DFT results

Crystal  Case  Functional  Remark  Bader charge on Cu in the ground state [e]  Bader charge on core-ionised Cu, counting the hole's positive charge [e]  Initial-state ΔBE(Cu 2p3/2) range across like atoms (max − min) [eV]
clean Cu(111) surface  surface Cu atom (bonded to 9 Cu, and to C of the adsorbate; 0.2 Å above the adsorbate-free surface's top heavy atom; one of 4 alike) beside intact adsorbed Co2(CO)8, adsorption density 1.14 nm⁻²  r2SCAN on r2SCAN+rVV10 geometries  at best metastable, as a reacted form is lower  0.10  0.57  0.09